We ran PBEsol on the (11-20) face of Sc$_{2}$GeTe (R3m) (4.0 Å thick film) and found that its valence band maximum below the vacuum level is 4.10 eV.
We ran rSCAN on the (010) face of Ag$_{2}$BaGeS$_{4}$ (I222) (10.3 Å thick film) and found that its valence band maximum below the vacuum level is 5.53 eV.
When the (11-20) surface of NaCuBrI (P3m1) (4.3 Å film) is calculated with AM05, the valence band maximum below the vacuum level is 4.67 eV.
When an atomically thin sheet of ZnSr$_{2}$O$_{2}$I$_{2}$ (I4/mmm) (1-layer) is calculated with rVV10, the valence band maximum below the vacuum level is 5.42 eV.
When the (11-20) face of TaTlF$_{6}$ (R-3m) (3.9 Å thick film) is calculated with MS1, the valence band maximum below the vacuum level is 8.82 eV.
When a sheet of NbTeSeI2 (C2/m) (2 layers) is calculated with r2SCAN, the valence band maximum below the vacuum level is 5.01 eV.
When the (010) face of Pb$_{2}$SeTe (Pmn2$_{1}$) (12.6 Å thick film) is calculated with LDA (remark: doubtful: the cell's symmetry or starting geometry may have kept it from a lower structure), the valence band maximum below the vacuum level is 4.71 eV.
When the (110) surface of LiBaGaP2 (C2/m) (7.6 Å film) is calculated with LDA, the valence band maximum below the vacuum level is 4.24 eV.
We ran TM on the (10-10) surface of Cs3F2Cl (P-3m1) (11.4 Å film) and found that its valence band maximum below the vacuum level is 5.23 eV.
We ran HISS on the (11-20) surface of NaScS2 (R-3m) (5.6 Å film) and found that its valence band maximum below the vacuum level is 5.61 eV.
We ran PBEsol on the (110) surface of Al2SiTe (I-42d) (10.5 Å film) and found that its valence band maximum below the vacuum level is 4.93 eV.
We ran HISS on a sheet of RhBr3 (C2/m) (1 layer) and found that its valence band maximum below the vacuum level is 7.77 eV.
We ran r²SCAN+D3(BJ) on an atomically thin sheet of yttrium bromide (R-3) (4 layers thick) and found that its valence band maximum below the vacuum level is 7.75 eV.
When the (100) face of MoYN$_{3}$ (Ama2) (3.7 Å thick film) is calculated with PBEsol, the valence band maximum below the vacuum level is 4.37 eV.
We ran PBEsol on an atomically thin sheet of copper sulfate and found that its valence band maximum below the vacuum level is 7.07 eV.
We ran r²SCAN+D4 on the (010) face of Hg$_{3}$S$_{2}$Se (Cmc2$_{1}$) (10.9 Å thick film) and found that its valence band maximum below the vacuum level is 5.66 eV.
We ran PBEsol on the (110) surface of Mg2ZnN2 (I4/mmm) (6.6 Å film) and found that its valence band maximum below the vacuum level is 4.44 eV.
We ran PBEsol on the (110) surface of RbPS3 (Immm) (21.4 Å film) and found that its valence band maximum below the vacuum level is 5.12 eV.
We ran optPBE-vdW on a sheet of NiO2 (P63mc) (1 layer) and found that its valence band maximum below the vacuum level is 8.52 eV.
We ran HSE06 on the (001) face of magnesium sulfide (P4$_{2}$/mnm) (10.2 Å thick film) and found that its valence band maximum below the vacuum level is 6.79 eV.
When the (010) face of WHfMn$_{2}$O$_{8}$ (Cmmm) (10.5 Å thick film) is calculated with r2SCAN (remark: not the ground state), the valence band maximum below the vacuum level is 6.21 eV.
When the (11-20) surface of ZnSiO3 (R3m) (9.4 Å film) is calculated with r2SCAN, the valence band maximum below the vacuum level is 7.11 eV.
We ran HSE06 on the (100) surface of Cd4ZnS5 (Imm2) (6.1 Å film) and found that its valence band maximum below the vacuum level is 6.50 eV.
When the (100) face of Si$_{7}$C (I-42m) (10.3 Å thick film) is calculated with LDA, the valence band maximum below the vacuum level is 4.95 eV.